crystal & symmetry & case & method & remark & shear stress [GPa] \\
\hline
Ag5Cu2Al5 & P3m1 & +3% shear strain between [1-100] and [11-20] & optB88-vdW & - & 0.316 \\
HfTiN2O & Cm, monoclinic & +2.25% shear deformation between [100] and [010] & PBEsol & - & 2.542 \\
BST50 & I4mm, tetragonal & +4.5% shear deformation between [001] and [100] & SevenNet-0 (machine-learned potential) & - & 3.476 \\
Ge3Si2C & Cm & +4.5% shear strain between [001] and [010] & PBEsol & - & 1.869 \\
AuCu3Sn4 & C2/m & +1.5% shear strain between [010] and [100] & PBEsol & doubtful & 0.594 \\
AgCuCr2O4 & C2/m, monoclinic & +6.75% shear deformation between [100] and [010] & PBEsol & doubtful & 1.710 \\
Ga2NAs & P3m1, trigonal & +3% shear deformation between [11-20] and [1-100] & PBE & - & 1.107 \\
CuHfF6 & P-1, triclinic & +1.5% shear deformation between [100] and [010] & PBEsol & doubtful & 0.636 \\
La3FeAl2O9 & P-3m1, trigonal & +5.4% shear deformation between [1-100] and [11-20] & PBE & - & 5.766 \\
W2TiVO8 & Pmmm, orthorhombic & +1.8% shear deformation between [010] and [001] & r2SCAN & doubtful & 0.935 \\
PtCu3As2 & P-4m2, tetragonal & +4.5% shear deformation between [001] and [110] & LDA & doubtful & 0.423 \\
W2RuAl5 & P4/mmm, tetragonal & +3.38% shear deformation between [100] and [001] & MACE-MPA-0 (machine-learned potential) & - & 2.671 \\
Mg2H2GeO5 & Imm2 & +4.5% shear strain between [010] and [001] & PBEsol & - & 0.500 \\
PdAuSn8 & C222, orthorhombic & +3.38% shear deformation between [001] and [100] & PBE & - & 0.894 \\
Ba3ZrTi2O9 & P4/mmm, tetragonal & +4.5% shear deformation between [110] and [001] & MACE-MPA-0 (machine-learned potential) & - & 4.312 \\